Calculated properties

crystal & space group & case & theory & unit cell dimension a [Å] & unit-cell parameter b [Å] & lattice parameter c [Å] & average distance from the dopant site to its 4 nearest neighbors [Å] & lattice volume change on a per-atom basis [%] \\
\hline
AgZn$_{2}$GaSe$_{4}$ & #6 & S$_\text{Se}$ (next to 1 Ga and 3 Zn), 1 out of 16 & r²SCAN & 6.721 & 3.989 & 7.095 & 2.432 & -0.831 \\